Formula; Space group; System; Functional; Remark; Magnetic moment [μB/atom]
V3S3Se2Te; P3m1; -; r2SCAN+D3(BJ); -; 0.3
tetragonal strontium cobalt tungstate; -; -; r2SCAN; -; 0.3
CoPt3Ni4; C2/m; -; r2SCAN+rVV10; -; 0.8
ZrVCu2Pb4; P4mm; -; HSE06; -; 0.4
MgMoF6; P-31c; -; mBEEF; -; 0.2
LaNiNb2O7Cl; P4/mmm; -; AM05; -; 0.1
MnCo2Zn; Fm-3m; -; PBEsol+SOC; -; 0.8
GdSn3; P4/mmm; uniaxial strain ∥ [110]: -1.5%; PBEsol+U+SOC; -; 0.0
TiTaO4; I-4m2; ε_biax = -0.8% in the (001) plane; LAK; -; 0.1
vanadium diselenide (VSe2); P-3m1; ferromagnetic (0001) sheets with alternating magnetization; vdW-DF-C09; doubtful; 0.0
KAgCrO3; Cmcm; -; r2SCAN; -; 0.0
OsP6O12; R-3; -; r2SCAN+D3(BJ); -; 0.1